1. α-cristobalite SiO2(101) with 4.9 single silanols per nm², band of the Si-O stretch of OH bonded to Si (the higher in wavenumber of 2 such; one mode per cell) at the reacting site after the step Zn-O-H* + Hf(NMe2)4 → Zn-O-Hf(NMe2)3* + HNMe2 (earlier: ZnMe2 binds at O-H and loses Me as CH4, then H2O replaces the grafted group's Me with OH, releasing CH4), 1.6 nm² cell: r2SCAN+rVV10 (remark: the product may have lower forms) mean length of the stretching bonds 1.606 Å, Cartesian force constant between the bond's two atoms (along the bond) 29.4 eV/Å²